Computed values

Formula	Case	Functional	Remark	Result
amorphous SiO₂ with 4.1 OH/nm²	reaction MoF6 → MoF5* + F* at a full inhibitor layer of bis(dimethylamino)dimethylsilane (bound by SiMe2(NMe2)2 + H* → SiC4H12N* + C2H7N; 2.1 per nm²), 1.45 nm² cell, gas at 10 Pa	transition-state theory on r2SCAN+rVV10	not checked against measurements; one patch of a glass that a learned potential made; the slab has a lower form; with estimated vibrations	log10 of the frequency factor for reaction of the adsorbed molecule in s⁻¹ at 400 °C 10.9; log10 of the first-order rate constant for reaction of the adsorbed species, in s⁻¹, at 400 °C -1.2
clean TiN(100)	reaction AlMe2(OiPr) → AlMe(OiPr)* + Me* (AlMe2(OiPr) = isopropoxodimethylaluminium), 1.16 nm² cell, gas at 10 Pa	transition-state theory on r2SCAN+rVV10	this method missed its lab check on sticking probabilities; with estimated vibrations	log10 of the frequency factor for reaction of the adsorbed molecule in s⁻¹ at 250 °C 12.0; log10 of the first-order rate constant for reaction of the adsorbed species, in s⁻¹, at 250 °C -7.1
amorphous Al₂O₃ with 7.2 OH/nm²	reaction O-H* + MoO2Cl2 → O-MoO2Cl* + HCl at a full inhibitor layer of ethanol (bound by EtOH + OH* → C2H5O* + H2O; 5.4 per nm²), less one molecule per cell,, 1.11 nm² cell, gas at 10 Pa	transition-state theory on r2SCAN+rVV10	not checked against measurements; one patch of a glass that a learned potential made; the slab has a lower form; with estimated vibrations	log10 of the frequency factor for reaction of the adsorbed molecule in s⁻¹ at 400 °C 13.2; log10 of the first-order rate constant for reaction of the adsorbed species, in s⁻¹, at 400 °C 9.1
bare (111) face of copper	reaction RuO4 → RuO3* + O* at a full inhibitor layer of butylphosphonic acid (bound by BuPO3H2 → PC4H10O3* + ½ H2; 5.4 per nm²), 1.48 nm² cell, gas at 10 Pa	transition-state theory on r2SCAN+rVV10	not checked against measurements; a higher saddle may lie on the way; from a constrained structure, not a true saddle; the adsorbed precursor is ionized, so this holds only at about one per cell; the inhibitors move aside, over an unknown barrier; with estimated vibrations	log10 of the frequency factor for reaction of the adsorbed molecule in s⁻¹ at 250 °C 11.6; log10 of the first-order rate constant for reaction of the adsorbed species, in s⁻¹, at 250 °C -2.6
bare (0001) face of ruthenium	reaction Hf(OtBu)4 → Hf(OtBu)3* + OtBu* (Hf(OtBu)4 = tetrakis(tert-butoxo)hafnium) at a full inhibitor layer of acetylacetone (enol) (bound by Hacac → C5H7O2* + ½ H2; 2.5 per nm²), less one molecule per cell,, 1.57 nm² cell, gas at 10 Pa	transition-state theory on r2SCAN+rVV10	not checked against measurements; from a constrained structure, not a true saddle; with estimated vibrations	log10 of the frequency factor for reaction of the adsorbed molecule in s⁻¹ at 250 °C 11.8; log10 of the first-order rate constant for reaction of the adsorbed species, in s⁻¹, at 250 °C 1.7
NH₂/NH-terminated amorphous Si₃N₄ (4.3 NH₂/nm², 4.3 NH/nm²)	reaction [C2H3O2]* + HfI4 → I* + [C2H3O2]HfI3 at a full inhibitor layer of acetic acid (bound by AcOH + NH2* → C2H3O2* + NH3; 4.3 per nm²), less one molecule per cell,, 1.16 nm² cell, gas at 10 Pa	transition-state theory on r2SCAN+rVV10	not checked against measurements; its edge-sharing tetrahedra may be unusually reactive; one patch of a glass that a learned potential made; the slab has a lower form; with estimated vibrations	log10 of the frequency factor for reaction of the adsorbed molecule in s⁻¹ at 250 °C 13.1; log10 of the first-order rate constant for reaction of the adsorbed species, in s⁻¹, at 250 °C -12.2
amorphous HfO₂ with 6.7 OH/nm²	reaction O-H* + MoO2Br2 → O-MoOBr2(OH)*, 1.19 nm² cell, gas at 10 Pa	transition-state theory on r2SCAN+rVV10	this method missed its lab check on sticking probabilities; one patch of a glass that a learned potential made	log10 of the frequency factor for reaction of the adsorbed molecule in s⁻¹ at 250 °C 13.1; log10 of the first-order rate constant for reaction of the adsorbed species, in s⁻¹, at 250 °C 8.6
bare (110) face of molybdenum	reaction [C6H17N2Si]* + MoO2(acac)2 → acac* + [C6H17N2Si]MoO2(acac)* (MoO2(acac)2 = bis(acetylacetonato)dioxomolybdenum) at a full inhibitor layer of bis(dimethylamino)dimethylsilane (bound by SiMe2(NMe2)2 → SiC6H17N2* + ½ H2; 2.0 per nm²), 1.54 nm² cell, gas at 10 Pa	transition-state theory on r2SCAN+rVV10	not checked against measurements; from a constrained structure, not a true saddle; the adsorbed precursor is ionized, so this holds only at about one per cell; with estimated vibrations	log10 of the frequency factor for reaction of the adsorbed molecule in s⁻¹ at 250 °C 9.4; log10 of the first-order rate constant for reaction of the adsorbed species, in s⁻¹, at 250 °C -24.3
amorphous RuO₂ film on Ru(0001) bearing 3.8 OH/nm² (model of the native oxide on Ru)	reaction HfCl4 → HfCl3* + Cl* at a full inhibitor layer of acetic acid (bound by AcOH + OH* → C2H3O2* + H2O; 3.8 per nm²), less one molecule per cell,, 1.57 nm² cell, gas at 10 Pa	transition-state theory on r2SCAN+rVV10	not checked against measurements; one patch of a glass that a learned potential made; the reference layer relaxed to a lower form; with estimated vibrations	log10 of the frequency factor for reaction of the adsorbed molecule in s⁻¹ at 250 °C 13.1; log10 of the first-order rate constant for reaction of the adsorbed species, in s⁻¹, at 250 °C 9.4
bare (110) face of tungsten	reaction Mo(NtBu)2(NMe2)2 → Mo(NtBu)(NMe2)2* + NtBu* (Mo(NtBu)2(NMe2)2 = bis(tert-butylimido)bis(dimethylamido)molybdenum) at a full inhibitor layer of acetic acid (bound by AcOH → C2H3O2* + ½ H2; 7.4 per nm²), less one molecule per cell,, 1.48 nm² cell, gas at 10 Pa	transition-state theory on r2SCAN+rVV10	not checked against measurements; a surface atom is drawn up, over an unknown barrier; from a constrained structure, not a true saddle; the inhibitors move aside, over an unknown barrier; with estimated vibrations	log10 of the frequency factor for reaction of the adsorbed molecule in s⁻¹ at 250 °C 9.2; log10 of the first-order rate constant for reaction of the adsorbed species, in s⁻¹, at 250 °C -73.9
Si₀.₅Ge₀.₅(100)-(2×1) slab with one H adsorbed on each atom of the surface dimers	reaction Ge-H* + BuSH → Ge-SBu* + H2 (BuSH = butanethiol), 1.22 nm² cell, gas at 10 Pa	transition-state theory on r2SCAN+rVV10	this method missed its lab check on sticking probabilities; one random arrangement of the alloy; with estimated vibrations	log10 of the frequency factor for reaction of the adsorbed molecule in s⁻¹ at 250 °C 11.5; log10 of the first-order rate constant for reaction of the adsorbed species, in s⁻¹, at 250 °C -4.9
bare (001) face of TiSi₂ in the C54 structure (Strukturbericht notation)	reaction Si-[C3H9Si]* + Hf(NMe2)4 → Si-Hf(NMe2)3* + [C3H9Si]NMe2* (Hf(NMe2)4 = tetrakis(dimethylamido)hafnium) at a full inhibitor layer of (dimethylamino)trimethylsilane (bound by SiMe3(NMe2) → SiC3H9* + C2H6N*; 1.3 per nm²), 1.57 nm² cell, gas at 10 Pa	transition-state theory on r2SCAN+rVV10	not checked against measurements; other bonds change too; the slab has a lower form; with estimated vibrations	log10 of the frequency factor for reaction of the adsorbed molecule in s⁻¹ at 250 °C 8.1; log10 of the first-order rate constant for reaction of the adsorbed species, in s⁻¹, at 250 °C -10.2
amorphous Ta2O5 with 4.7 OH per nm², carrying the product of MoCl5 → MoCl4* + Cl* (with one of the surface's O pulled off it and onto the Mo in the product's settled form)	reaction MoOCl4* + H2 → MoHCl4(OH)*, 1.27 nm² cell, gas at 10 Pa	transition-state theory on r2SCAN+rVV10	not checked against measurements; a higher saddle may lie on the way; one patch of a glass that a learned potential made; the precursor's own reaction is doubtful; the reference surface relaxed to a lower form; the slab has a lower form; with estimated vibrations	log10 of the frequency factor for reaction of the adsorbed molecule in s⁻¹ at 250 °C 10.1; log10 of the first-order rate constant for reaction of the adsorbed species, in s⁻¹, at 250 °C -7.3
bare Pt(111)	reaction Hf(NMe2)4 → Hf(NMe2)3* + NMe2* (Hf(NMe2)4 = tetrakis(dimethylamido)hafnium) at a full inhibitor layer of trimethoxy(propyl)silane (bound by Si(nPr)(OMe)3 → SiC6H15O3* + ½ H2; 1.8 per nm²), 1.67 nm² cell, gas at 10 Pa	transition-state theory on r2SCAN+rVV10	not checked against measurements; an unconfirmed saddle; with estimated vibrations	log10 of the frequency factor for reaction of the adsorbed molecule in s⁻¹ at 250 °C 11.7; log10 of the first-order rate constant for reaction of the adsorbed species, in s⁻¹, at 250 °C 1.1